formula  space group  functional  V/N [Å³/atom]
LuInV₂O₈  #119  DFT-r2SCAN  12.5